DFT results

Formula; Symmetry; System; Method; Result
Ba4Ta2O9; P321; -; HSE06; calculated energy band gap 5.70 eV
TiNbB4; Immm; interstitial H; r2SCAN; "binding energy of a single interstitial H atom -1.99 eV; relaxation volume of one H interstitial 2.4 Å^3; M_tot(host cell + one H atom) − M_tot(host cell) 0.00 μ_B"
perovskite holmium scandate; -; -; r2SCAN; r2SCAN-BTE phonon thermal conductivity at room temperature, maximised over all directions 2.94 W/m·K
Ti2Se; Pnnm; -; r2SCAN+rVV10; calculated energy band gap 0.00 eV